Task: estimate the HSE06-D3(BJ)//r2SCAN+rVV10 result for the reaction O-H* + MoO2Cl2 → O-MoOCl2(OH)* on hydroxylated rutile SnO2(110), with 4.7 terminal OH and 4.7 bridging OH per nm² (1.29 nm² cell) (remark: not checked against measurements; other bonds change too; sensitive to the slab's thickness; the product is barely a minimum).
Answer: reaction energy with the products still adsorbed, referenced to the separated reactants -1.00 eV

Task: estimate the ωB97M-V//r2SCAN+rVV10 result for the reaction O-H* + Si3H8 → O-SiH2(SiH3)* + SiH4 on amorphous HfO2 surface with an OH density of 6.7 nm⁻² (supercell area of 1.19 nm²) (remark: not checked against measurements; one patch of a glass that a learned potential made).
Answer: reaction energy with the products still adsorbed, referenced to the separated reactants -1.72 eV, overall energy change of reaction from isolated reactants to isolated products -1.18 eV and energy required to desorb the gaseous product 0.53 eV

Q: What does rev-vdW-DF2//r2SCAN+rVV10 give for the reaction Si-H* + RuCp2 → Si-Ru(C5H5)* + CpH (RuCp2 = bis(cyclopentadienyl)ruthenium) on α-cristobalite SiO2(101) slab with 4.9 Si-H terminations per nm² of surface (supercell area of 1.63 nm²) (remark: not checked against measurements)?
A: The reaction energy with the products still adsorbed, referenced to the separated reactants is 1.73 eV, the overall energy change of reaction from isolated reactants to isolated products is 2.39 eV and the energy required to desorb the gaseous product is 0.66 eV.

Q: What does optB88-vdW//r2SCAN+rVV10 give for the reaction [C4H9S]* + Si(NCO)4 → NCO* + [C4H9S]Si(NCO)3 at a full inhibitor layer of butanethiol (bound by BuSH → C4H9S* + ½ H2; 5.9 per nm²) on bare Mo(110) slab (supercell area of 1.54 nm²) (remark: not checked against measurements)?
A: The reaction energy with the products still adsorbed, referenced to the separated reactants is 1.26 eV and the overall energy change of reaction from isolated reactants to isolated products is 2.31 eV.

Task: estimate the optB88-vdW//r2SCAN+rVV10 result for the reaction F* + MoCl5 → Cl* + MoFCl4 on amorphous Al2O3 bearing 7.2 fluorine atoms per square nanometer (supercell area of 1.11 nm²) (remark: not checked against measurements; one patch of a glass that a learned potential made; other bonds change too; the slab has a lower form).
Answer: reaction energy with the products still adsorbed, referenced to the separated reactants -1.46 eV, overall energy change of reaction from isolated reactants to isolated products 1.21 eV and energy required to desorb the gaseous product 2.66 eV

Q: What does rev-vdW-DF2//r2SCAN+rVV10 give for the reaction MoO2(acac)2 → C10H13MoO6* + H* (by C-H scission; MoO2(acac)2 = bis(acetylacetonato)dioxomolybdenum) on bare Cu(111) slab (supercell area of 1.48 nm²) (remark: not checked against measurements)?
A: The reaction energy with the products still adsorbed, referenced to the separated reactants is -1.12 eV.

Q: What does r2SCAN+rVV10 give for the reaction Mo(cht)(CO)2* + H2 → MoH(cht)(CO)2* + H* (with that H on an atom that held the fragment) on amorphous MoO3 with 4.1 OH per nm² (a model of molybdenum's native oxide), carrying the product of Mo(cht)(CO)3 → Mo(cht)(CO)2* + CO (supercell area of 1.46 nm²) (remark: not checked against measurements; one patch of a glass that a learned potential made; the precursor's own reaction is doubtful; the reference surface relaxed to a lower form; the surface rearranged as it relaxed)?
A: The reaction energy with the products still adsorbed, referenced to the separated reactants is -0.19 eV.

Q: What does r2SCAN+rVV10 give for the reaction Hf(NO3)4 → HfN4O12* (with its ring open) at a full inhibitor layer of aniline (bound by aniline → C6H6N* + ½ H2; 2.7 per nm²), less one molecule per cell, on bare W(110) slab (supercell area of 1.48 nm²) (remark: not checked against measurements; other bonds change too)?
A: The reaction energy with the products still adsorbed, referenced to the separated reactants is -9.59 eV.

Q: What does rev-vdW-DF2//r2SCAN+rVV10 give for the reaction [C4H10O3P]* + Ru(tmm)(CO)3 → [C4H10O3P]Ru(tmm)(CO)2* + CO (Ru(tmm)(CO)3 = tricarbonyl(trimethylenemethane)ruthenium) at a full inhibitor layer of butylphosphonic acid (bound by BuPO3H2 → PC4H10O3* + ½ H2; 5.4 per nm²), less one molecule per cell, on bare Co(0001) slab (supercell area of 1.47 nm²) (remark: not checked against measurements; other bonds change too)?
A: The overall energy change of reaction from isolated reactants to isolated products is 2.89 eV.

Q: What does rev-vdW-DF2//r2SCAN+rVV10 give for the reaction [C8H17S]* + HfCl4 → Cl* + [C8H17S]HfCl3 at a full inhibitor layer of 1-octanethiol (bound by OctSH → C8H17S* + ½ H2; 5.7 per nm²), less one molecule per cell, on bare Ru(0001) slab (supercell area of 1.57 nm²) (remark: not checked against measurements; the reference layer relaxed to a lower form)?
A: The overall energy change of reaction from isolated reactants to isolated products is 2.16 eV.

Task: estimate the rev-vdW-DF2//r2SCAN+rVV10 result for the reaction C5H13O2Si* + H2O → C5H14O3Si + H* at a full inhibitor layer of trimethoxy(propyl)silane (bound by Si(nPr)(OMe)3 → SiC5H13O2* + CH3O*; 1.7 per nm²) on TiN (100), bare (supercell area of 1.78 nm²) (remark: r2SCAN+rVV10 missed its lab check on layers' densities and losses; its electronic state is in doubt; other bonds change too).
Answer: reaction energy with the products still adsorbed, referenced to the separated reactants 0.06 eV and energy required to desorb the gaseous product 1.01 eV

Task: estimate the r2SCAN+rVV10 result for the reaction C2H3O2* → C2H2O + HO* at a full inhibitor layer of acetic acid (bound by AcOH → C2H3O2* + ½ H2; 7.2 per nm²) on bare Pt(111) slab (supercell area of 1.67 nm²) (remark: this method missed its lab check on layers' densities and losses; other bonds change too; the products may lie far above their lowest places).
Answer: ΔE_rxn (adsorbed products) 2.21 eV

Task: estimate the rev-vdW-DF2//r2SCAN+rVV10 result for the reaction Ru(cymene)(chd·H)* + H2 → RuH(cymene)* + chd·H2 on β-Si3N4(0001) with 6.0 OH and 6.0 NH per nm², carrying the product of O-H* + Ru(cymene)(chd) → O-Ru(cymene)(chd·H)* (supercell area of 1.50 nm²) (remark: not checked against measurements; the slab has a lower form).
Answer: reaction energy with the products still adsorbed, referenced to the separated reactants -0.21 eV, overall energy change of reaction from isolated reactants to isolated products 0.18 eV, reaction energy from the separated reactants to the separated products, with the surface annealed 0.06 eV and energy required to desorb the gaseous product 0.39 eV

Task: estimate the r2SCAN+rVV10 result for the reaction MoCl5 → MoCl4* + Cl* on clean (111) face of CoSi2 exposing a Si-Co-Si triple layer (supercell area of 1.10 nm²) (remark: not checked against measurements).
Answer: reaction energy with the products still adsorbed, referenced to the separated reactants -3.56 eV

Q: What does r2SCAN+rVV10 give for the reaction MoO2Cl2 → MoO2Cl* + Cl* at a full inhibitor layer of aniline (bound by aniline + OH* → C6H6N* + H2O; 4.9 per nm²) on wurtzite ZnO(0001) surface hydroxylated with 5.6 OH/nm² at bridging sites (supercell area of 1.44 nm²) (remark: not checked against measurements; a surface atom is drawn up, over an unknown barrier; the polar slab has an unscreened field)?
A: The reaction energy with the products still adsorbed, referenced to the separated reactants is 0.33 eV.

Task: estimate the r2SCAN+rVV10 result for the reaction O-[C3H9Si]* + HfCl4 → O-HfCl3* + [C3H9Si]Cl at a full inhibitor layer of (dimethylamino)trimethylsilane (bound by SiMe3(NMe2) + H* → SiC3H9* + C2H7N; 2.8 per nm²) on wurtzite CoO(0001) with 5.7 bridging OH per nm² (a model of native cobalt oxide) (supercell area of 1.40 nm²) (remark: not checked against measurements; other bonds change too).
Answer: overall energy change of reaction from isolated reactants to isolated products -1.19 eV